Calculated properties

| Compound | Space group | Theory | abs(E_node − E_F) for the nearest Weyl or Dirac node (HSE06) [eV] | HSE06 separation of the Weyl nodes closest to the Fermi level [Å⁻¹] | Minimum HSE06 gap on a sphere enclosing the nearest Weyl or Dirac point [eV] | log₁₀ of the HSE06 free-electron density n (cm⁻³) at 300 K |
|---|---|---|---|---|---|---|
| chromium disilicide | I4/mmm, no. 139 | HSE06 with spin-orbit coupling | 0.00 | 0.00 | 0.063 | 19.0 |